Computed values

Task: estimate the BEEF-vdW result for Pb₂HfRuO₆ (I4/m).
Answer: electronic DOS in a window of about ±0.4 eV centered on the Fermi energy 0.299 states/eV per atom, spin polarization near EF -80.43 % and maximum spin magnetic moment on a single atom 1.383 Bohr magnetons

Task: estimate the PBEsol result for MoPt6Ni5 (Immm).
Answer: mean atomic volume 13.2 Å3/atom

Q: What does MACE-MPA-0 (machine-learned potential) give for the (100) surface plane of YZrBi (P4/nmm) (4.3 Å thick film)?
A: The surface energy is 1.04 J m⁻².

Task: estimate the HSE06 result for Sc₇TiMo₂Al₆ (C2).
Answer: mixing enthalpy with respect to I4/mmm Sc₄MoAl₃ and I4/mmm Ti₄MoAl₃ -8.595 meV atom⁻¹

Task: estimate the HSE06 result for Ti incorporated on the Nb sublattice (TiNb) in HfTaNb (P3m1) (1 of 9 replaced).
Answer: energy of substitution -0.02 eV

Q: What does BEEF-vdW give for Ni₃Co₂Pt (Pm)?
A: The calculated band gap is 0.00 eV.

Task: estimate the r²SCAN result for Sc substituting for Gd in GdTaO4 (P2/c) (1 in 4).
Answer: total spin magnetic moment of the cell 21 Bohr magnetons and maximum spin magnetic moment on a single atom 6.749 Bohr magnetons

Task: estimate the HSE06 result for the (001) surface of Zr2O (P42/mnm) (9.8 Å film).
Answer: calculated band gap 0.00 eV

Task: estimate the PBEsol result for Au4In3SbO8 (R-3m).
Answer: mean atomic volume 15.2 Å3/atom

Task: estimate the r²SCAN result for F incorporated on the N sublattice (FN) in NaCl-type MnN (1 of 16 replaced) (remark: not the ground state).
Answer: energy of substitution -2.00 eV

Q: What does r²SCAN+rVV10 give for Y₂CoNiO₆ (R3̄)?
A: The calculated E_LUMO − E_HOMO is 0.246 eV.

Q: What does HISS give for a neutral Al self-interstitial (Alᵢ) in Zr₆AlTe₂ (P31m) (calculated in a cell of 27 atoms)?
A: The electronic DOS in a window of about ±0.4 eV centered on the Fermi energy is 0.473 states/eV per atom.

Q: What does SevenNet-0 (machine-learned potential) give for a neutral Al-on-Ni antisite (AlNi) in Ni₂Cu₅Al (Pbam) (relative to the pure elements, supercell of 32 atoms)?
A: The formation enthalpy is -0.38 eV.

Task: estimate the r²SCAN result for Ga substituting for Cu in Cu (Fm-3m) (1 in 27).
Answer: lattice parameter along the a axis 3.587 Å, average distance from the impurity site to the 12 nearest atoms 2.551 Å and atomic volume change ΔΩ/Ω0 0.814 %

Task: estimate the r²SCAN result for LaCo₄Al (P6̄m2).
Answer: lattice parameter along the a axis 5.223 Å and c 3.850 Å

Q: What does PET-OMat-S (machine-learned potential) give for a neutral Co-on-Ir antisite (site 1 of 2) in Ti2Ir2CoCuAl2 (P-4m2) (32-atom cell, from the pure elements)?
A: The formation enthalpy is 0.92 eV.